Simulation summary

Q: What does r²SCAN+D3(BJ) give for CdSbCl (P21/m) (remark: doubtful: it relaxed to a cell whose proportions differ from the given one's by over 8%)?
A: The softest optical mode frequency at q = 0 (negative if unstable) is 26.87 cm^-1.

Q: What does HSE12 give for tetragonal ZrNbGe2Sb2 (P4mm)?
A: The calculated band-gap energy is 0.00 eV.